Calculated properties

Task: estimate the r²SCAN result for Sc2Cu2Ag in No. 139.
Answer: density 6.38 g/cm³, energy above competing phases 39 meV/atom, cohesive energy 3.97 eV/atom and states at Fermi level 0.49 per eV per atom

Task: estimate the r²SCAN result for SiSe2 in No. 217.
Answer: density 3.14 g/cm³, energy above competing phases 38 meV/atom and cohesive energy 3.73 eV/atom
In the lab, SiSe2 (Ibam) shows a density of 3.65 g/cm³. In the lab, SiSe2 (phase not stated) shows a cohesive energy of 3.61 eV per atom (heats of formation).

Task: estimate the r2SCAN+rVV10 result for Sn2GeO6 in No. 136.
Answer: density 6.77 g/cm³, energy above competing phases 27 meV/atom and cohesive energy 4.99 eV/atom

Task: estimate the r²SCAN result for Ti8CdB14Sb in No. 31.
Answer: density 5.31 g/cm³, energy above competing phases 28 meV/atom, cohesive energy 6.32 eV/atom and states at Fermi level 0.17 per eV per atom

Task: estimate the r²SCAN result for Sc5CoGa2 in No. 55.
Answer: density 4.51 g/cm³, energy above competing phases 58 meV/atom, cohesive energy 4.27 eV/atom and states at Fermi level 0.44 per eV per atom

Q: What does r²SCAN give for Tb2TeS2 in No. 71?
A: The density is 5.53 g/cm³ and the energy above competing phases is -2 meV/atom.

Task: estimate the r²SCAN result for Y2ThGe2Te in No. 59.
Answer: density 7.28 g/cm³, cohesive energy 5.06 eV/atom and states at Fermi level 0.559 per eV per atom

Q: What does HSEsol give for MnZn15Ge16As24P8 in No. 1?
A: The density is 5.09 g/cm³ and the energy above competing phases is 5 meV/atom.

Task: estimate the r²SCAN result for HfZrTiSi4SbSe in No. 38.
Answer: density 6.64 g/cm³, energy above competing phases 25 meV/atom, cohesive energy 5.25 eV/atom and states at Fermi level 0.21 per eV per atom

Q: What does optB86b-vdW give for InSbSe in No. 156?
A: The density is 5.62 g/cm³ and the energy above competing phases is 31 meV/atom.

Q: What does r2SCAN+U+rVV10 give for AlV2F12 in No. 4?
A: The density is 3.41 g/cm³, the energy above competing phases is 29 meV/atom and the states at Fermi level is 0.59 per eV per atom.

Q: What does r²SCAN give for ZrTaSi3S in Cmcm?
A: The density is 6.73 g/cm³, the energy above competing phases is 108 meV/atom, the cohesive energy is 5.90 eV/atom and the states at Fermi level is 0.25 per eV per atom.

Task: estimate the r²SCAN result for MnUO4 in No. 60.
Answer: density 7.90 g/cm³, energy above competing phases -4 meV/atom and cohesive energy 6.27 eV/atom
Experiment gives MnUO4 (Imma) a density of 7.57 g/cm³ (X-ray density).

Task: estimate the r²SCAN result for CaAl4O7 in No. 63.
Answer: density 3.88 g/cm³, energy above competing phases 101 meV/atom and cohesive energy 6.25 eV/atom
As measured, CaAl4O7 (C2/c) has a density of 2.91 g/cm³ (printed as relative density).

Q: What does r²SCAN give for LiNi3Al2 in No. 164?
A: The density is 5.75 g/cm³, the energy above competing phases is 9 meV/atom, the cohesive energy is 4.26 eV/atom and the states at Fermi level is 0.57 per eV per atom.

Q: What does r²SCAN give for NaMgH3 in Pnma?
A: The density is 1.52 g/cm³, the energy above competing phases is -16 meV/atom and the cohesive energy is 2.26 eV/atom.

Task: estimate the r²SCAN result for Ag3BiAl4O12 in No. 204.
Answer: density 7.00 g/cm³, energy above competing phases 40 meV/atom and cohesive energy 4.82 eV/atom

Q: What does r²SCAN give for TaW2Mo in No. 51?
A: The density is 16.45 g/cm³, the energy above competing phases is 3 meV/atom, the cohesive energy is 7.50 eV/atom and the states at Fermi level is 0.40 per eV per atom.

Task: estimate the r2SCAN+rVV10 result for SnSi9 in No. 13.
Answer: density 2.90 g/cm³, energy above competing phases 49 meV/atom and cohesive energy 4.63 eV/atom

Q: What does r²SCAN give for NaCo3GeO8 in No. 166?
A: The density is 4.36 g/cm³, the energy above competing phases is 25 meV/atom, the cohesive energy is 4.66 eV/atom and the states at Fermi level is 0.20 per eV per atom.

Task: estimate the r²SCAN result for Ho2GeO5 in No. 14.
Answer: density 7.57 g/cm³ and energy above competing phases 1 meV/atom

Q: What does r2SCAN+rVV10 give for SnGe4Si3 in No. 186?
A: The density is 4.50 g/cm³, the energy above competing phases is 56 meV/atom and the cohesive energy is 4.21 eV/atom.

Q: What does r²SCAN give for Li5Hf3N6 in No. 157?
A: The density is 7.38 g/cm³, the energy above competing phases is 109 meV/atom, the cohesive energy is 5.25 eV/atom and the states at Fermi level is 0.36 per eV per atom.

Q: What does r2SCAN+rVV10 give for 1T-GeTe2?
A: The density is 6.39 g/cm³, the cohesive energy is 2.92 eV/atom and the states at Fermi level is 0.609 per eV per atom.